formula; system; functional; remark; Fermi contact coupling of 1H at the atom carrying the most spin, charge state 0 [MHz]
interstitial H near the interface of Al2SiO5 on GaN(0001); 2.8 Å into the amorphous Al2SiO5 from interface 2, the N face, (000-1), of GaN against Al2SiO5, bonded to 1 O at charge +1, bonded to 1 Al at charge -1; HSE06; "one site in one model; this method missed its lab check"; 1436.7
interstitial H near the interface of SiO2 on the polar faces of 4H-SiC (model 3); 5.0 Å into the amorphous SiO2 from interface 1, the Si face, (0001), of 4H-SiC against SiO2, bonded to 1 O at charge +1, bonded to 1 Si at charge -1; HSE06; "one site in one model; this method missed its lab check"; 1457.2